Computed values

## Ta5GaB2 (I4/mcm)
r2SCAN meta-GGA results
nearest-neighbour spacing d(B–B): 2.12 Å
nearest-neighbour bond length d(Ta–B): 2.41 Å
nearest-neighbour bond length d(Ta–Ga): 2.68 Å

## W3Mo intermetallic (P2/m)
r2SCAN meta-GGA results
nearest-neighbour bond length d(W–Mo): 2.74 Å
nearest-neighbour spacing d(W–W): 2.74 Å

## Mg5Ag6Ga intermetallic (Immm)
r2SCAN meta-GGA results
nearest-neighbour bond length d(Ag–Ga): 2.77 Å
nearest-neighbour bond length d(Mg–Ag): 2.82 Å

## Ca8Ir2Zn (Cm)
r2SCAN meta-GGA results
nearest-neighbour bond length d(Ca–Ir): 2.90 Å
nearest-neighbour bond length d(Ca–Zn): 3.21 Å

## cerium iron fluoride (CeFe2F8) (Cm)
r2SCAN+U results
nearest-neighbour bond length d(Fe–F): 1.90 Å
nearest-neighbour bond length d(Ce–F): 2.22 Å

## chromium titanium oxide (CrTiO4) (C2/m)
r2SCAN+U results
nearest-neighbour bond length d(Cr–O): 1.70 Å
nearest-neighbour bond length d(Ti–O): 1.83 Å

## sodium copper uranium iodide (NaCu2UI8) (P-1)
r2SCAN+U results
nearest-neighbour bond length d(Cu–I): 2.55 Å
nearest-neighbour bond length d(U–I): 2.97 Å
nearest-neighbour bond length d(Na–I): 3.11 Å

## Ba4AlAs4 (P42/nmc)
r2SCAN+rVV10 results
nearest-neighbour bond length d(Al–As): 2.50 Å
nearest-neighbour bond length d(Ba–Al): 3.31 Å

## sodium cerium copper chloride (NaCeCuCl6) (C2/c)
r2SCAN+rVV10 results
nearest-neighbour bond length d(Cu–Cl): 2.38 Å
nearest-neighbour bond length d(Ce–Cl): 2.65 Å
nearest-neighbour bond length d(Na–Cl): 2.72 Å

## C11H19Cl4N3O2Sn (P-1)
r2SCAN+rVV10 results
nearest-neighbour bond length d(N–H): 1.04 Å
nearest-neighbour bond length d(H–C): 1.08 Å
nearest-neighbour bond length d(C–O): 1.22 Å
nearest-neighbour bond length d(N–C): 1.33 Å
nearest-neighbour bond length d(Sn–O): 2.11 Å
nearest-neighbour bond length d(Sn–Cl): 2.39 Å

## ZnGeSe2 (R3m)
r2SCAN+rVV10 results
nearest-neighbour bond length d(Zn–Se): 2.43 Å
nearest-neighbour bond length d(Ge–Se): 2.63 Å

## CeGdAs (I4/mmm)
r2SCAN meta-GGA results
nearest-neighbour spacing d(Ce–Ce): 2.95 Å
nearest-neighbour bond length d(Gd–As): 3.03 Å

## strontium aluminum germanide (Sr3Al2Ge3) (Cmcm)
r2SCAN meta-GGA results
nearest-neighbour bond length d(Al–Ge): 2.60 Å
nearest-neighbour bond length d(Sr–Ge): 3.03 Å

## cubic Laves phase YbFe2 (Fd-3m)
r2SCAN meta-GGA results
nearest-neighbour spacing d(Fe–Fe): 2.60 Å
nearest-neighbour bond length d(Yb–Fe): 3.05 Å

## niobium ditelluride (NbTe2) (Fmm2)
r2SCAN+rVV10 results
nearest-neighbour bond length d(Nb–Te): 2.81 Å

## Cs2Cu3NiF10 (P-1)
r2SCAN+U results
nearest-neighbour bond length d(Cu–F): 1.86 Å
nearest-neighbour bond length d(Ni–F): 1.98 Å
nearest-neighbour bond length d(Cs–F): 2.87 Å